Hf4CoCuAs2 (Pm) by r2SCAN → ΔHf -0.73 eV/atom
BaNi3 (P63/mmc) by r2SCAN → dNN(Ni–Ni) 2.37 Å, dNN(Ba–Ni) 2.86 Å
VCoNiRh (Pmmm) by r2SCAN → CIELAB lightness L* 87, a* value -1, CIE b* 0.00, chroma C* 1
Ra2BeSb2 (Ibam) by r2SCAN+rVV10 → mean Bader charge on radium atoms 1.31 e, mean Bader charge on beryllium atoms 1.31 e, mean Bader charge on antimony atoms -1.97 e
TiTaZn (Cmme) by r2SCAN → Ti 3d contribution to N(EF) in states per eV per Ti atom 1.02, Ta 5d contribution to N(EF) in states per eV per Ta atom 0.88, Zn 3d contribution to N(EF) in states per eV per Zn atom 0.009
ThRuIn (C2/m) by r2SCAN → ΔHf -0.58 eV/atom
CsNaAgF6 (C2) by r2SCAN → ΔHf -1.96 eV/atom
Mg5Au2Zn (Pbam) by r2SCAN → Au 5d contribution to N(EF) in states per eV per Au atom 0.035, Zn 3d contribution to N(EF) in states per eV per Zn atom 0.004